When Sn₂Au₃Ni₃ (space group R3̄m) (ε_biax = +1% in the (101̄0) plane) is calculated with r²SCAN, the DOS within ~0.2 eV of EF is 0.443 states/eV per atom, the strain energy is 0.281 meV per atom and the avg. in-plane stress (+ = tension) is 0.532 GPa.

When AlGa₂N₃ (space group P3m1) (under uniaxial strain of -1.5% in the [112̄0] direction) is calculated with LDA, the average Poisson strain is 0.376 %.